Computed values

| Compound | Theory | Bulk elastic modulus [GPa] |
|---|---|---|
| botallackite (Cu2(OH)3Cl) | r2SCAN+rVV10 | 50 |